Formula & Space group & Case & Method & Remark & Isotropic part of the ⁸⁹Y hyperfine tensor [MHz] & Axial component b of the ⁸⁹Y hyperfine tensor (where A∥ = a + 2b) [MHz] \\
\hline
m-ZrO2 & - & Y–C complex (YZr–CO), charge 0, spin 1/2, on the O site with 3 Zr at a mean 2.09 Å, about C1 symmetry, nucleus: Y with 6 O at 2.17 to 2.36 Å and 1 C at 2.87 Å, part of the defect, 2.87 Å from the atom with the most spin & DFT-HSE06 & the isotropic part lacks core polarization & 1.59 & -0.19 \\
cubic Y2O3 & Ia-3 & Si on Y's site next to Si on Y's site, charge +1, spin 1/2, on the Y site with 6 O at a mean 2.28 Å and the Y site with 6 O at a mean 2.28 Å, about C1 symmetry, nucleus: Y with 6 O at 2.25 to 2.81 Å, 3.82 Å from the atom with the most spin & DFT-HSE06 & hardly checked against measurements for such a metal; this charge is never the stable one; the orbital term is left out, and may be large; the isotropic part lacks core polarization & -65.7 & -5.26 \\
HfZrO4 & Pc & C on O's site next to Y on Zr's site, polar orthorhombic phase, Hf and Zr in alternate (001) planes, charge 0, spin 1/2, on the O site with 2 Hf and 1 Zr at a mean 2.11 Å, about C1 symmetry, nucleus: Y with 7 O at 2.16 to 2.99 Å and 1 C at 2.52 Å, part of the defect, 2.52 Å from the atom with the most spin & DFT-HSE06 & this charge is never the stable one; the isotropic part lacks core polarization & -39.0 & -4.50 \\
hexagonal GeO2 & - & Y–Y complex (YGe–YGe), charge -1, spin 1/2, about C1 symmetry, nucleus: Y with 7 O at 2.09 to 3.01 Å, part of the defect, 4.74 Å from the atom with the most spin & DD-PBE0 on HSE06 geometries & this charge is never the stable one; the isotropic part lacks core polarization & -1.47 & -0.36 \\
wurtzite AlN & P63mc & Be on Al's site next to Y on Al's site, charge 0, spin 1/2, about C1 symmetry, nucleus: Y with 5 N at 2.13 to 2.87 Å, part of the defect, 2.19 Å from the atom with the most spin & PBEsol on HSE06 geometries & the isotropic part lacks core polarization & -10.3 & -11.7 \\
monoclinic HfO2 & - & Y–Nb complex (YHf–NbHf), charge -1, spin 1/2, about C1 symmetry, nucleus: Y with 7 O at 2.17 to 2.36 Å, part of the defect, 3.3 Å from the atom with the most spin & DD-PBE0 on HSE06 geometries & hardly checked against measurements for such a metal; the isotropic part lacks core polarization & -1.62 & -0.17 \\